Simulation summary

monoclinic Mn2 Nb1 Te6 [#12], biaxially strained by -1.6% in the (010) plane by rVV10 => longest Mn–X distance (X = first-shell neighbor) 2.726 Å, out-of-plane strain normal to (010) 0.558 %
Zr8MnNi [C2/m], +1.5% uniaxial strain along [010] by r²SCAN => longest Mn–X distance (X = first-shell neighbor) 2.837 Å, mean ε_trans -0.488 %
orthorhombic B2 Mn6 Si1 [#71], biaxially strained by -1.6% in the (100) plane by r²SCAN => longest Mn–X distance (X = first-shell neighbor) 2.674 Å, out-of-plane strain normal to (100) 1.262 %
TaMnNi5Rh [Pmmm], +0.8% uniaxial strain along [010] by r²SCAN => longest Mn–X distance (X = first-shell neighbor) 2.589 Å, mean ε_trans -0.234 %
Mn3Cu [Pmmn], -0.75% uniaxial strain along [001] by GGA-PBEsol (remark: doubtful) => longest Mn–X distance (X = first-shell neighbor) 2.510 Å, mean ε_trans 0.394 %
Sc2Mn2Ga2C [C2/m], at 20 GPa by GGA-PBEsol => longest Mn–X distance (X = first-shell neighbor) 1.779 Å, change in cell volume -10.70 %
orthorhombic Mn3 Ni4 Pt4 [#71], biaxially strained by -0.75% in the (001) plane by GGA-PBEsol (remark: not the ground state) => longest Mn–X distance (X = first-shell neighbor) 2.809 Å, out-of-plane strain normal to (001) 0.668 %
Mn2Ir [C2/m], at 9 GPa by r²SCAN => longest Mn–X distance (X = first-shell neighbor) 2.721 Å, change in cell volume -2.567 %
Mg3MnO4 [Pmmm] by GGA-PBEsol => longest Mn–X distance (X = first-shell neighbor) 2.181 Å
monoclinic Mn1 Ni2 [#12], +0.75% uniaxial strain parallel to [010] by r²SCAN => longest Mn–X distance (X = first-shell neighbor) 2.549 Å
orthorhombic B4 Mn1 [#58], -1.5% uniaxial strain parallel to [001] by GGA-PBEsol => longest Mn–X distance (X = first-shell neighbor) 2.220 Å, mean ε_trans 0.256 %
orthorhombic ordered MnAl1.5Ga1.5 [#21], biaxially strained by -2.4% in the (001) plane by GGA-PBEsol => longest Mn–X distance (X = first-shell neighbor) 2.697 Å, out-of-plane strain normal to (001) 1.687 %